First-principles data

The reaction HfCl4 → HfCl3* + Cl* on bare β-Mo2N(001) (1.44 nm² cell) was studied in r2SCAN+rVV10 (remark: r2SCAN+rVV10's magnetism here may be an artefact; the slab has a lower form), where its Hf-Cl distance at the transition state (a bond that the reaction breaks) equals 4.32 Å, its lower bound on the transition state's imaginary frequency equals 71 cm-1 and its zero-point correction to the transition-state energy (relative to the separated reactants) equals 0.01 eV.